Calculated properties

*CH2C(CH)CH2 → *CH2C(C)CH2 + *H over Ru(10-11) / rev-vdW-DF2 (remark: this method missed its lab check) / transition-state energy relative to the adsorbed reactant: 0.26 eV
the reaction AlH(CH3)2Cl* → AlH(CH3)Cl* + CH3* on Al-terminated RuAl(100) / optB88-vdW//rev-vdW-DF2 (remark: the same calculation in rev-vdW-DF2 missed its lab check; a lower path, on which other bonds change too, may exist) / transition-state energy relative to the adsorbed reactant: 1.29 eV
C in Fd-3m, interstitial As, charge +1, 2 unpaired electrons, no free-carrier scattering / r²SCAN + T-matrix and Boltzmann transport (remark: this method missed its lab check on dopants that give free carriers; leaves out scattering by the defect's spin or reorientation; rough, as it's largely extrapolated to long waves) / lattice part of the thermal conductivity at 300 K with 1 × 10²¹ defects per cm³: 105 W/(m·K)
polar orthorhombic (Pca21) ZrO2 with S on 6.25% of the anion sites, stress-free, Zr32O60S4 cell, single domain, axis 1 the long one and 3 along the polarization as counted from fluorite / DFT (PBEsol) (remark: not checked against measurements) / piezoelectric modulus d33: -3.5 pm/V / piezoelectric modulus d31: 1.6 pm/V / piezoelectric modulus d32: -7.1 pm/V / piezoelectric modulus d15: -3.9 pm/V / piezoelectric modulus d24: 12.1 pm/V / film piezoelectric modulus d33,f under substrate clamping, along c: -5.74 pm/V
anosovite-type tantalum(V) nitride, Ni-on-Ta substitution, on the 8f site with 6 N neighbours at a mean 2.09 Å / r2SCAN meta-GGA / QTAIM charge of the Ni atom with the defect in the -1 charge state: 1.25 e / QTAIM charge of the Ni atom with the defect in the -2 charge state: 1.20 e / QTAIM charge of the Ni atom with the defect in the -3 charge state: 1.15 e
a-SiO2 with 4.1 surface OH sites per nm², band of the O-H stretch of weakly hydrogen-bonded OH bonded to Si (one mode per cell) at the reacting site after the step O-H* + SiHCl3 → O-SiHCl2* + HCl, 1.5 nm² cell / r²SCAN+rVV10 (remark: such values missed their lab check in r2SCAN+rVV10; one small patch, and a learned potential made the glass; the product may have lower forms; rough for a hydrogen-bonded group) / Morse-corrected vibrational frequency: 3492 1/cm
Si-terminated C49-TiSi2(021) slab (cell edges a < c < b) with adsorbed CH3F / r²SCAN+rVV10//rev-vdW-DF2 (remark: the same calculation in rev-vdW-DF2 missed its lab check on binding energies) / ΔG_ads (harmonic approximation, 200 °C, 10 Pa): 0.76 eV / ΔG_ads (harmonic approximation, 300 °C, 10 Pa): 0.94 eV / ΔG_ads (harmonic approximation, 400 °C, 10 Pa): 1.13 eV
bare, unpassivated (10-10) AlN, N atom (bonded to 3 H, and to Al of the surface; donating an H bond to N) of intact adsorbed NH3, coverage 1.08 per nm² / r²SCAN ΔSCF on r²SCAN+rVV10 geometries (remark: not checked against measurements) / N 1s BE shift from N with 3 bonded H neighbors in NH3 vapor: 0.21 eV / initial-state component of the N 1s binding energy shift with respect to N coordinated by 3 H atoms in gaseous NH3: 2.30 eV / final-state contribution to the N 1s core-level shift relative to N bonded to 3 H in gas-phase NH3: -2.09 eV